Computed values

- (010) β-Ga2O3 hydroxylated to 5.8 bridging and 5.8 terminal OH/nm², surface O atom (bonded to H and Ga, and to Hf of the adsorbate; 0.1 Å below the adsorbate-free surface's top heavy atom; one of 2 alike) beside reacted Hf(NMe2)4 (turned into C8H26HfN4 (with H2 from the slab, on O)), adsorption density 0.73 nm⁻²: PBEsol ΔSCF on r2SCAN+rVV10 geometries (remark: its lab check passed, but had no case like this; other products may be lower) E_B(O 1s) (adsorbate-free surface E_vac = 0, calibrated to one experimental line) 536.94 eV, O 1s binding energy shift relative to the substrate peak 1.17 eV
- amorphous oxide with a metal composition of In:Ga:Zn = 1:1:4, Zn atom (bonded to 4 O; 3.49 Å from the defect) at an O vacancy with one H 4.2 Å away (charge -1; as H on metal; the missing O was bonded to 1 In and 3 Zn; the metals nearest to the vacant site are Ga at 1.5 Å, In at 1.8 Å, Zn at 2.5 Å, Zn at 2.6 Å and Zn at 3.3 Å): LAK on r2SCAN geometries (remark: such values missed their lab check; a learned potential made the glass; metals trap two of the electrons, and in HSE06 such forms are almost never as stable as charge +1) ⁶⁷Zn NMR quadrupolar coupling parameter C_Q 14.1 MHz
- TiN(111) slab capped by a complete layer of NH in place of the next N plane, O atom (bonded to H and C; accepting an H bond from N, donating an H bond to O) of intact adsorbed hexafluoroacetylacetone (enol), adsorption density 1.08 nm⁻²: PBEsol ΔSCF on r2SCAN+rVV10 geometries (remark: its lab check passed, but had no case like this; an idealized termination; a bond of the surface opens) O 1s binding energy (referenced to the Fermi level, calibrated to one measured line) 533.48 eV
- the gas-phase ligand exchange Ni(EtCp)2 + Al(CH3)3 → Ni(EtCp)(CH3) + Al(EtCp)(CH3)2: PW6B95-D3(BJ)//ωB97X-D3(BJ) (remark: not checked against measurements) Δ_rH(298 K) 103.6 kJ/mol
- OH-terminated m-ZrO2(-111) (4.5 bridging OH nm⁻²), C atom (bonded to H, 2 C and Zr; one of 2 alike) of intact adsorbed ZrCp(NMe2)3, adsorption density 0.75 nm⁻²: HSE06 ΔSCF on r2SCAN+rVV10 geometries (remark: not checked against measurements; partly dissociated, with a bond stretched by over 18%; a bond of the surface opens) C 1s CLS vs. gaseous ZrCp(NMe2)3 (C bonded to H, 2 C and Zr) -1.61 eV
- titanium diboride (P6/mmm, hexagonal), C bound to the B vacancy, nearest neighbors of C: 3 B: r²SCAN (remark: not checked against measurements) binding energy of interstitial carbon to the vacancy excluding ZPE (positive for attraction) 7.94 eV, ZPE-corrected binding energy of interstitial carbon to the vacancy (positive for attraction) 7.99 eV
- alpha-quartz SiO2 (P3221), Cd on Si's site, charge +2, spin 2, about C2 symmetry, nucleus: Si with 4 O at 1.58 to 1.68 Å, 1.68 Å from the atom with the most spin, mean of 4 alike: HSE (remark: a lower, rearranged state exists; the ground state is unsure; the isotropic part lacks core polarization) ²⁹Si Fermi contact term 8.37 MHz, A_dip(²⁹Si) (A∥ = A_iso + 2A_dip) -0.24 MHz
- Hf(CH3)(NH2)Cp2 adsorbed on Hf/N-terminated HfN(100): rev-vdW-DF2 sum of net atomic Bader charges over the adsorbate -0.77 e, adsorption-induced work function shift Δφ for a surface area of 1.54 nm² per adsorbate 0.00 eV, highest-frequency harmonic mode of the adsorbate 3426 1/cm
- glassy In2O3, O atom (of a hydroxyl; neighbours In at 2.24 Å (which has 5 O), In at 2.33 Å (6 O), In at 2.34 Å (6 O); H at 0.971 Å; 0.97 Å from the defect) at interstitial H (charge -1; as a hydroxyl; nearest metals In at 2.5 Å, In at 2.6 Å, In at 2.6 Å, In at 2.7 Å and In at 3.0 Å): HSE06 on r2SCAN geometries (remark: such values missed their lab check; a learned potential made the glass; it may ionize in a larger cell; metals trap two of the electrons, and in HSE06 such forms are almost never as stable as charge +1; includes a lasting rearrangement of the glass) oxygen-17 quadrupolar coupling C_Q -5.24 MHz, EFG tensor asymmetry 0.32
- an adlayer of atomic N on Al-terminated Ni2Al3(10-11), 1.21 nm² cell: optB88-vdW//rev-vdW-DF2 (remark: not checked against measurements; the surface itself rearranges) adsorbate formation energy averaged over the layer, 10.8 nm⁻², with the chemical potential set by N2(g) -1.58 eV
- a-In-Ga-O (cation ratio In:Ga = 1:2), Ga atom (with a share of the trapped electrons; neighbours O at 1.84, 1.90 and 1.93 Å; nearest metal Ga at 2.64 Å; 1.62 Å from the defect) at an O vacancy (charge 0; the missing O was bonded to 1 In and 3 Ga; nearest metals Ga at 1.6 Å, Ga at 1.7 Å, Ga at 2.3 Å, In at 2.7 Å and Ga at 3.2 Å): r²SCAN (remark: such values missed their lab check; a learned potential made the glass) quadrupole interaction constant C_Q of the ⁷¹Ga nucleus -13.0 MHz, EFG tensor asymmetry 0.65
- diamond-cubic Ge (Fd-3m), C on Ge's site next to C on Ge's site, net spin 0 μB at charge -2 and 1 μB at charge -3, in a metastable form at charge -2: DD-r2SCAN (remark: a lower electronic state was found; the pair isn't bound at some charges; such barriers missed their lab check, and real ones can be far lower) classical thermal barrier for electron capture from the 1D configuration-coordinate model, starting charge state -2 0.00 eV, Marcus barrier for electron capture in charge state -2 0.00 eV
- InGaZnO4 (P2/m), Li on Zn's site next to interstitial F, with its cations ordered, net spin 3 μB at charge +1 and 2 μB at charge 0, in a metastable form at charge 0: DD-r2SCAN (remark: the same atoms are lower as another defect; such values missed their lab check) ħω_eff, charge state q = +1, along the +1/0 configuration coordinate 24 meV, lattice relaxation energy in charge state 0, starting from the relaxed structure of charge state +1 1.49 eV, Huang–Rhys factor for lattice relaxation after the charge-state change +1 → 0, evaluated in charge state 0 44, ħω_eff, charge state q = 0, along the +1/0 configuration coordinate 31 meV, 0 K emission peak width (FWHM) for capture of a CBM electron by the +1 charge state 0.53 eV
- amorphous oxide with a metal composition of In:Ga:Zn = 5:1:3, Zn atom (bonded to 3 O; to 5 O without the defect; 3.36 Å from the defect) at interstitial H (charge -1; as H on metal; nearest metals In at 1.8 Å, In at 1.9 Å, Zn at 2.8 Å, Ga at 2.9 Å and Zn at 3.2 Å): HSE06 on r2SCAN geometries (remark: such values missed their lab check; a learned potential made the glass; usually not the lowest form at this charge) ⁶⁷Zn NMR quadrupolar coupling parameter C_Q 44.5 MHz
- NbSi2 (P6222), Sc on Si's site: r²SCAN net Bader charge of scandium 1.39 e, Sc magnetic moment 0 μB, defect relaxation volume 10.0 Å^3, d_min(Sc-Si) 2.66 Å, d_min(Sc-Nb) 2.75 Å
- gallium nitride, As–Mn complex (As_N–Mn_Ga), charge +2, spin 1, about C3v symmetry, nucleus: Ga with 4 N at 1.94 to 1.98 Å, 4.75 Å from the atom with the most spin: PBEsol on HSE06 geometries C_Q(⁶⁹Ga) 12.5 MHz, Voronoi atomic spin population ρ 0.000 electrons
- F_O defect in a-In-Ga-Zn-O with a cation ratio of In:Ga:Zn = 1:3:6, O site, d(O–Zn) = 1.92, 1.97 Å, d(O–Ga) = 2.03 Å and d(O–In) = 2.23 Å in the defect-free cell: HSE (remark: a learned potential made the glass; not checked against measurements; one site in one model; a lower form of another sort isn't counted) Fermi level, counted upwards from the conduction band minimum, at which the ion takes two electrons and parts into a neutral O vacancy and a distant ion (charge +1) 0.42 eV
- gaseous CH2=CHCN, name: acrylonitrile: binary-encounter-Bethe (BEB) theory on G0W0 levels//ωB97X-D3(BJ) (remark: not checked against measurements) electron energy at the ionization cross section maximum 80 eV
- Co diffusion along the Σ13 (320)[001] symmetric tilt grain boundary in fcc Cu: RPBE (remark: the same calculation in r2SCAN missed its lab check) segregation energy relative to the most stable site in bulk Cu (negative = favourable) 0.06 eV
- a-SiBCN containing 8 at.% H (Si28B24N54C8H10 cell), one Xe atom, at one cell's bottleneck, in a ring of 8 Si, 3 B and 11 N atoms, centred 1.71 Å from the nearest atom of the undisturbed glass, closest contact Xe to H 2.51 Å: r2SCAN+rVV10 (remark: not checked against measurements; the glass is a bond-switching model) permeation activation energy E_P (maximum along the most favorable pathway through the glass, measured from the free gas) 3.33 eV, ΔZPE (permeation barrier) 0.02 eV
- amorphous oxide with a metal composition of In:Ga:Zn = 2:3:1, Zn atom (neighbours O at 1.96, 1.99, 2.04 and 2.18 Å; nearest metal Ga at 2.85 Å; 5.02 Å from the defect) at an O vacancy (charge +1; the missing O was bonded to 1 In and 2 Ga; nearest metals In at 1.4 Å, Ga at 2.0 Å, Ga at 2.4 Å, In at 3.3 Å and Zn at 3.5 Å): HSE06 on r2SCAN geometries (remark: not checked against measurements; a learned potential made the glass; the isotropic part lacks core polarization; this form is never the stable one in HSE06) A_iso(⁶⁷Zn) 6.1 MHz, ⁶⁷Zn HFC tensor principal value of least magnitude 5.7 MHz, principal ⁶⁷Zn hyperfine coupling constant of intermediate magnitude 5.8 MHz, ⁶⁷Zn HFC tensor principal value of greatest magnitude 6.8 MHz
- a-In-Zn-O (cation ratio In:Zn = 5:1), O atom (bonded to 1 In and 3 Zn; 2.78 Å from the defect) at interstitial H (charge +1; as a hydroxyl; nearest metals In at 2.7 Å, Zn at 2.7 Å, In at 2.8 Å, In at 2.9 Å and In at 3.2 Å): HSE06 on r2SCAN geometries (remark: such values missed their lab check; a learned potential made the glass; includes a lasting rearrangement of the glass) oxygen-17 quadrupolar coupling C_Q 3.38 MHz
- transition state for gas-phase ligand exchange between Ti(CH3)Cl3 and SiH(CH3)3 to give TiH(CH3)Cl2 and SiCl(CH3)3, singlet PES: ωB97X-D3(BJ) length of the developing silicon–chlorine bond 2.42 Å, Si–Cl Mayer bond order (forming bond) 0.53
- iridium (Fm-3m, cubic), cleavage along a (111) plane doped with Zr at Ir sites, Zr coverage 3.91 atoms nm⁻² or 1 per 4 primitive 1×1 cells, no net cell charge, cleavage through a 2.22 Å interlayer gap: r²SCAN rigid decohesion energy at an opening of 0.25 Å 0.512 J/m2, rigid decohesion energy at an opening of 0.45 Å 1.272 J/m2, rigid decohesion energy at an opening of 0.65 Å 2.055 J/m2, rigid decohesion energy at an opening of 0.9 Å 2.908 J/m2, rigid decohesion energy at an opening of 1.4 Å 4.053 J/m2, rigid decohesion energy at an opening of 2.2 Å 4.805 J/m2